{"formula": "ruthenium metal", "sg": "P6_3/mmc", "case": "Mo-F complex (substitutional Mo and off-center substitutional F on two Ru sites), separated by 3.43 Å, their lattice sites by 3.79 Å, 2 host atoms adjacent to both, 3 Ru around F, 96-site supercell", "xc": "r2SCAN", "d_min(F-Ru) [Å]": 2.15, "displacement of F from the ideal lattice site [Å]": 0.72}